* Ca2AuN (Fm-3m): DFT (PBEsol) (remark: doubtful: the gap is so narrow that the bands may be inverted) hole conductivity effective mass (directional harmonic mean) 0.231 m_0